Calculated properties

At the r2SCAN meta-GGA level, VSnO4 (space group Cmmm) shows a cell volume per atom of 11 A^3/atom.